First-principles data

LAK predicts that tetragonal Ti₂RuAl₅ [P4/mmm] has a N(E) within ~0.2 eV of EF of 0.770 states/eV per atom. PBE gives TiP-type ZrAs [P6₃/mmc] (at 16 GPa) a N(E) within ~0.2 eV of EF of 0.271 states/eV per atom. r²SCAN+D3(BJ) predicts that tetragonal RuO₂ [P4₂/mnm] has a N(E) within ~0.2 eV of EF of 0.481 states/eV per atom. PBEsol gives CaRu2P2 [I4/mmm] a N(E) within ~0.2 eV of EF of 0.286 states/eV per atom, an orientationally averaged unscreened plasma frequency of 4.215 eV, a Drude plasma frequency for light polarized in the basal plane of 3.879 eV, an unscreened plasma frequency along c of 4.817 eV, an orientation-averaged ρλ product of 17.38 10⁻¹⁶ Ω m² and a basal-plane ρλ of 20.37 10⁻¹⁶ Ω m². r2SCAN gives TaMoCO [P3m1] a N(E) within ~0.2 eV of EF of 0.503 states/eV per atom and a mean Fermi speed of 3.836 10⁵ m/s. PBEsol predicts that trigonal Ru₂RhAg [P3m1] has a N(E) within ~0.2 eV of EF of 1.042 states/eV per atom, a mean Fermi speed of 4.079 10⁵ m/s, a Hill-averaged shear modulus GH of 104.8 GPa, an E_VRH of 274.8 GPa, an elastic modulus C11 of 464.3 GPa and an elastic modulus C12 of 189.3 GPa. WC gives ThCr2Si2-type BaRh₂As₂ a N(E) within ~0.2 eV of EF of 0.697 states/eV per atom. r2SCAN gives AlB2-type ZrB₂ a N(E) within ~0.2 eV of EF of 0.100 states/eV per atom, an orientationally averaged unscreened plasma frequency of 4.544 eV, a Drude plasma frequency for light polarized in the basal plane of 4.619 eV, an unscreened plasma frequency along c of 4.390 eV, an orientation-averaged ρλ product of 22.87 10⁻¹⁶ Ω m² and a basal-plane ρλ of 22.11 10⁻¹⁶ Ω m².